Computed values

Formula, Functional, Remark, log10 of the pseudo-first-order rate coefficient (s⁻¹) at 200 °C under 100 Pa of the co-reactant, log10 of the pseudo-first-order rate coefficient (s⁻¹) at 300 °C under 100 Pa of the co-reactant, log10 of the pseudo-first-order rate coefficient (s⁻¹) at 400 °C under 100 Pa of the co-reactant
gas-phase reaction ZnCl2 + HF → ZnFCl + HCl, transition-state theory on r²SCAN-D4//PBE0-D3(BJ), not checked against measurements; the saddle lies below the separated products; the barrier from the reactants' complex may be much higher, 1.1, 2.1, 2.4
gas-phase reaction BiCl3 + H2O → BiCl2(OH) + HCl, transition-state theory on CCSD(T)//PBE0-D3(BJ), not checked against measurements; the saddle lies below the separated products; the barrier from the reactants' complex may be much higher, -1.6, -0.8, -0.3
gas-phase reaction Ir(MeCp)(CO)2 + NH3 → Ir(NH2)(CO)2 + MeCpH, transition-state theory on CCSD(T)//PBE0-D3(BJ), not checked against measurements; the saddle lies below the separated products; the barrier from the reactants' complex may be much higher, -11.3, -9.0, -7.3
gas-phase reaction RhCp(CO)2 + NH3 → Rh(NH2)(CO)2 + CpH, transition-state theory on ωB97M(2)//PBE0-D3(BJ), not checked against measurements; the saddle lies below the separated products; the barrier from the reactants' complex may be much higher, -14.3, -10.7, -8.8
gas-phase reaction Al(iPr)3 + HF → Al(iPr)2F + C3H8, transition-state theory on ωB97M(2)//PBE0-D3(BJ), not checked against measurements; the reactants first form a complex; the barrier from the reactants' complex may be much higher, 4.4, 4.0, 3.7
gas-phase reaction Sn(tBu)(NMe2)3 + HF → SnF(NMe2)3 + isobutane, transition-state theory on CCSD(T)//PBE0-D3(BJ), not checked against measurements; the barrier from the reactants' complex may be much higher, -10.4, -8.1, -6.6
gas-phase reaction Mo(NEtMe)6 + NH3 → Mo(NH2)(NEtMe)5 + HNEtMe, transition-state theory on ωB97M(2)//PBE0-D3(BJ), not checked against measurements; the barrier from the reactants' complex may be much higher, -28.8, -23.6, -19.9
gas-phase reaction PEt3 + NH3 → PEt2(NH2) + C2H6, transition-state theory on ωB97M-V//PBE0-D3(BJ), not checked against measurements; the barrier from the reactants' complex may be much higher, -29.5, -23.9, -19.9
gas-phase reaction GaF3 + H2O → GaF2(OH) + HF, transition-state theory on ωB97M-V//PBE0-D3(BJ), not checked against measurements; the saddle lies below the separated products; the reactants first form a complex; the barrier from the reactants' complex may be much higher, 5.7, 5.9, 5.5
gas-phase reaction SiPh(OMe)3 + HF → SiF(OMe)3 + C6H6, transition-state theory on PBE0-D3(BJ), not checked against measurements; the barrier from the reactants' complex may be much higher, -10.7, -8.5, -6.9
gas-phase reaction B(OiPr)3 + H2O → B(OH)(OiPr)2 + iPrOH, transition-state theory on CCSD(T)//PBE0-D3(BJ), not checked against measurements; the barrier from the reactants' complex may be much higher, -8.5, -6.6, -5.3
gas-phase reaction GaMe3 + HF → GaMe2F + CH4, transition-state theory on ωB97M(2)//PBE0-D3(BJ), not checked against measurements; the barrier from the reactants' complex may be much higher, 0.9, 1.3, 1.6